r2SCAN+rVV10 predicts that Y-substituted polar orthorhombic ZrO2 with Y on 6.25% of cation sites and 1.56% of the O sites vacant to compensate it ((001) film at -3% biaxial strain, one quasi-random Zr30Y2O63 cell, uniform polarization reversal with the polar and spacer layers swapping roles) (remark: this method missed its lab check; real films switch at far lower fields) has an intrinsic coercive field from the path's steepest slope (forward) of 10.2 MV/cm and an intrinsic coercive field from the path's steepest slope (backward) of 7.9 MV/cm.
r2SCAN+rVV10 predicts that a free-standing (001) film of 10 cation layers cut from brookite (Pbca) TiO2 (indexed on a 9.2 × 5.4 × 5.1 Å cell, bare) (remark: not checked against measurements) has a surface stress along the cell's 5.44 Å edge (positive if tensile) of -1.00 N/m, a surface stress perpendicular to the cell's 5.44 Å edge (positive if tensile) of -1.43 N/m and a magnitude of the shear surface stress along the cell's 5.44 Å edge of 0.04 N/m.
r2SCAN-D4//ωB97X-D3(BJ) predicts that the unimolecular gas-phase decomposition of CuCl(PH3) to CuCl + PH3 (remark: not checked against measurements) has a bond dissociation energy at 0 K of 2.04 eV.
scalar-relativistic LDA predicts that the isolated neutral V–In diatomic system (lowest electronic state found, relative to the separate atoms) (remark: not checked against measurements) has an interaction energy (0.6 Å apart) of 1027.1 eV, an interaction energy (0.7 Å apart) of 581.8 eV, an interaction energy (0.8 Å apart) of 350.3 eV, an interaction energy (0.9 Å apart) of 222.0 eV, an interaction energy (1 Å apart) of 145.4 eV and an interaction energy (1.1 Å apart) of 96.94 eV.
r²SCAN predicts that an O atom (bonded to 2 In and 2 Zn; 2.89 Å from the defect) at an O vacancy holding two H (charge 0; as two H on metals; the missing O was bonded to 3 In and 1 Ga; nearest metals Ga at 1.9 Å, In at 2.3 Å, In at 2.6 Å, In at 2.6 Å and Ga at 3.3 Å) in non-crystalline In–Ga–Zn oxide with [In]:[Ga]:[Zn] = 2:1:2 (remark: such values missed their lab check; a learned potential made the glass) has a quadrupole coupling C_Q of ¹⁷O of 1.36 MHz and a field-gradient asymmetry η of 0.81.
HISS gives a near-interface O vacancy with added NH, for a-Al2O3 on a-InGaZnO4 (0.7 Å into the amorphous InGaZnO4 from interface 2) (remark: one site in one model; a lower structure may be missing; the passivant doesn't stay bonded at the defect; includes a wider rearrangement of the stack; not checked against measurements) a binding energy (positive if bound) relative to a free NH radical (charge +2 before and after) of 2.43 eV and a binding energy (positive if bound) relative to a free NH radical (Fermi level at mid-gap of amorphous InGaZnO4) of 2.43 eV.
r²SCAN predicts that an O atom (bonded to 5 Zn; 3.61 Å from the defect) at interstitial H (charge -1; as a hydroxyl; nearest metals In at 2.3 Å, Zn at 2.4 Å, Zn at 2.5 Å, Zn at 2.5 Å and Zn at 2.6 Å) in a-In-Zn-O (cation ratio In:Zn = 1:5) (remark: such values missed their lab check; a learned potential made the glass; metals trap two of the electrons, and in HSE06 such forms are almost never as stable as charge +1; the sign means little, as η is near 1) has a quadrupole coupling C_Q of ¹⁷O of -1.01 MHz and a field-gradient asymmetry η of 0.96.
HSE06 gives polar o-ZrO2 with 6.25% of the cations replaced by Ti (stress-free, one quasi-random Zr30Ti2O64 cell) (remark: not checked against measurements) a calculated band gap (counting any defect levels) of 4.80 eV.
rev-vdW-DF2//r2SCAN+rVV10 predicts that the etch step (*O)2SiF(OH) + HF(g) + HF(g) → (*O)SiF2(OH) + *OH + HF(g) (HF breaking the Si-O back bond, with a second HF as the proton's relay) on α-quartz SiO2(0001) with a geminal silanol density of 9.7 × 10^14 OH/cm² (1.44 nm² cell) (remark: not checked against measurements) has a co-adsorption energy of both molecules before reaction (negative if bound) of -1.10 eV, a reaction energy (from the separated reactants to the separated products) of 0.00 eV, a reaction energy (from the separated reactants to the separated products, at the best site found) of -0.25 eV and a reaction energy (from the separated reactants to the adsorbed products, before desorption) of -0.50 eV.
ωB97M-V//ωB97X-D3(BJ) predicts that F-atom loss on electron ionization of gaseous IrO2F2 (products: IrO2F⁺ + F + 2 e⁻) (remark: not checked against measurements) has a thermochemical threshold energy at 0 K of 13.02 eV.
HISS gives H interstitial in amorphous In-Ga-Zn-O (In:Ga:Zn = 3:1:1) (remark: a learned potential made the glass; not checked against measurements; some of its traps are shallow in r2SCAN, and may ionise in a larger cell) a standard deviation over sites of the energy as a hydroxyl beside two trapped electrons less that as a hydride (charge -1) of 0.43 eV.
r²SCAN gives Zr at the Σ3 (111)[1-10] symmetric tilt grain boundary in bcc Mo (one solute atom per 0.69 nm²) (remark: this method missed its lab check) a segregation energy from a substitutional site in bulk Mo (negative if bound) (most stable site) of -0.59 eV.